First-principles data

We ran RPBE ΔSCF on r2SCAN+rVV10 geometries on a surface W atom (bonded to 10 W, and to O of the adsorbate; level with the adsorbate-free surface's top heavy atom; one of 3 alike) beside the adsorbed product of the step MoO2Cl2 → MoOCl2* + O* on adsorbate-free W(110) (θ = 0.88 nm⁻²) (remark: its lab check passed, but had no case like this; the product may have lower forms) and found that its core-level W 4f7/2 binding energy (from the Fermi level, calibrated to one measured line) is 31.42 eV and its core-level W 4f7/2 binding-energy shift (relative to the substrate's own line) is 0.03 eV.